First-principles data

SnHCl + H2 → SnH2 + HCl (gas-phase protonolysis) | ωB97X-D3(BJ) | entropy of reaction at 298 K and 1 bar 12.1 J/(mol K) | ZPE contribution to the enthalpy of reaction 1.1 kJ/mol
pre-reaction complex of the gas-phase protolysis W(OH)2Cl4 + H2O → W(OH)3Cl3 + HCl, spin multiplicity 1 | PBE0-D3(BJ)//ωB97X-D3(BJ) (remark: not checked against measurements) | enthalpy relative to the separated reactants at 298 K -51.7 kJ/mol
InAlP2 [P-4m2], Sn on P's site, with the pure elements as reservoirs | r2SCAN with HSE06 band edges (remark: not checked against measurements) | formation energy with the Fermi level at midgap 2.50 eV | favoured charge state with the Fermi energy at the middle of the band gap -1 e
a-GaZnO (Ga:Zn = 1:1), O atom (bonded to 2 Ga and 1 Zn; 3.93 Å from the defect) at interstitial H (charge +1; as a hydroxyl; nearest metals Zn at 2.4 Å, Zn at 2.5 Å, Zn at 2.5 Å, Ga at 3.0 Å and Zn at 3.0 Å) | r2SCAN (remark: such values missed their lab check; a learned potential made the glass) | nuclear quadrupole coupling constant C_Q of ¹⁷O 5.27 MHz | EFG tensor asymmetry 0.10
alpha-quartz SiO2 [P3_221], C(Si)-V(O) associate, net spin moment: 1 μB for charge +1, 0 μB for charge 0, metastable defect configuration for charge +1 | DD-r2SCAN (remark: one charge is never the lowest (negative U); one vibration describes it poorly; such values missed their lab check) | dimensionless Huang–Rhys coupling constant S for the defect relaxing in charge state +1 from its charge 0 geometry 170 | effective phonon frequency ħΩ for charge state +1 in the +1/0 configuration coordinate diagram 21 meV | dimensionless Huang–Rhys coupling constant S for the defect relaxing in charge state 0 from its charge +1 geometry 84 | effective phonon frequency ħΩ for charge state 0 in the +1/0 configuration coordinate diagram 35 meV | photoluminescence linewidth at 0 K for recombination of a valence-band hole with the defect in charge state 0 0.63 eV
gas-phase ligand exchange TiHCpCl2 + BH3 → TiH2CpCl + BH2Cl | collision-limit rate theory on ωB97M-V//ωB97X-D3(BJ) (remark: not checked against measurements; no saddle was found, and the real rate may be far lower; the pair may be trapped as a complex) | upper-bound log₁₀[k∞(100 °C)/(cm³ molec⁻¹ s⁻¹)] -20.5 | upper-bound log₁₀[k∞(200 °C)/(cm³ molec⁻¹ s⁻¹)] -17.9 | upper-bound log₁₀[k∞(300 °C)/(cm³ molec⁻¹ s⁻¹)] -16.2 | upper-bound log₁₀[k∞(400 °C)/(cm³ molec⁻¹ s⁻¹)] -14.9
Mo_3 cluster on the clean GaN(10-10) surface, lowest-energy structure found, unreacted with the surface | PBEsol (remark: the same calculation in r2SCAN+rVV10 missed its lab check; the intact adatom is only metastable; rests on an intact structure that is metastable against reacting with the surface) | cluster binding energy per atom vs. separated adatoms on the surface (positive = bound) 1.30 eV | single-atom removal energy, referenced to an isolated adatom on the surface 1.48 eV
reaction SiH2Cl2* → SiH2Cl* + Cl* on Si-terminated PtSi(011) (axes b < a < c) precovered with 3.8 CH3 per nm², 1.58 nm² of surface per periodic cell | harmonic transition-state theory on RPBE//rev-vdW-DF2 | common logarithm of the rate constant of the back reaction in s⁻¹ per site, at 300 °C and unit coverages -4.8 | decadic logarithm of the reactive sticking coefficient at 300 °C in the absence of blocking by the layer -12.5
polar Pca2₁ HfO2 with cation-site fractions of 6.25% Sc and 3.12% Mo, zero external stress, one special quasi-random Hf29Sc2MoO64 cell, domain-wall-free switching with interchange of the spacer and polar layers | r2SCAN+rVV10 (remark: not checked against measurements; another path to the same state is lower) | ferroelectric switching energy barrier 82.0 meV per formula unit
rhombohedral LaAlO3, Ta(i) defect | r2SCAN with HSE06 band edges (remark: a lower state may be missing; spin-orbit coupling matters here, and is left out; less sure for a partly filled d or f shell; r2SCAN misplaces the host's 4f levels; the host's gap may be too narrow) | (+2/+1) charge transition level above the VBM 3.82 eV | (+2/+1) charge transition level below the CBM 1.50 eV
the gas-phase reaction Ru(cyclo[CHCHCHCHN])(EtCp) + Si(NH2)4 → Ru(cyclo[CHCHCHCHN])(NH2) + Si(NH2)3(cyclo[C(CH2CH3)CHCHCHCH]), second reactant: a molecular model of an amino group; surface modeled: silicon nitride | r2SCAN-D4//ωB97X-D3(BJ) (remark: not checked against measurements) | ΔrH(298 K) 347.9 kJ/mol
amorphous InGaZnO_x (In/Ga/Zn molar ratio 4/2/3), O atom (bonded to 3 In; to 3 In and 1 Zn without the defect; 2.91 Å from the defect) at interstitial H (charge -1; as a hydroxyl; nearest metals Zn at 2.4 Å, In at 2.7 Å, In at 2.8 Å, In at 2.8 Å and Ga at 3.4 Å) | HSE06 on r2SCAN geometries (remark: such values missed their lab check; a learned potential made the glass; it may ionize in a larger cell; metals trap two of the electrons, and in HSE06 such forms are almost never as stable as charge +1; includes a lasting rearrangement of the glass) | nuclear quadrupole coupling constant C_Q of ¹⁷O 4.22 MHz
aqueous-phase reaction SiH3-SiH3 + OH⁻ (Si–Si cleavage, Si cluster model), microsolvated by 6 extra waters, 1 mol/L etchant, associative route | ωB97M-V/C-PCM//B3LYP-D4 (remark: this method missed its lab check) | relative free energy of the product complex (PC) at 25 °C, with the sum of the isolated reactants set to zero -79.1 kJ/mol
baddeleyite (ZrO2), Ge(Zr)-Hf(Zr) associate, charge -1, spin 1/2, about C1 symmetry, nucleus: Ge with 3 O at 1.84 to 1.87 Å, part of the defect and with the most spin | PBEsol on HSE06 geometries (remark: this charge is never the stable one; the isotropic part lacks core polarization) | ⁷³Ge Fermi contact hyperfine interaction -950 MHz | b(⁷³Ge) (hyperfine tensor with A∥ = a + 2b) -12.9 MHz
wurtzite-structure GaN containing 37.5 at.% zinc and 12.5 at.% tungsten relative to total cations, σ = 0, monodomain, single SQS configuration, Ga24Zn18W6N48 | HSE06 (remark: not checked against measurements) | piezoelectric stress constant e33 0.57 C/m2 | piezoelectric stress constant e31 -0.20 C/m2 | piezoelectric stress constant e15 -0.11 C/m2 | clamped-film piezoelectric coefficient e31,f -0.40 C/m2
amorphous InGaZnO_x (In/Ga/Zn molar ratio 2/1/2), O atom (neighbours Zn at 1.89 Å (which has 3 O), In at 2.05 Å (5 O), In at 2.13 Å (5 O); H at 2.23 Å; 1.83 Å from the defect) at an O vacancy with one H 3.5 Å away (charge -1; as H on metal; the missing O was bonded to 1 In, 1 Ga and 1 Zn; the metals nearest to the vacant site are Zn at 1.7 Å, In at 1.9 Å, In at 2.4 Å, Zn at 3.3 Å and In at 3.4 Å) | r2SCAN ΔSCF (remark: not checked against measurements; a learned potential made the glass; it may ionize in a larger cell; metals trap two of the electrons, and in HSE06 such forms are almost never as stable as charge +1; without the cell's charged background, about 0.2 eV higher per unit of positive charge) | O 1s core-level binding energy shift relative to the O average in the defect-free film -0.66 eV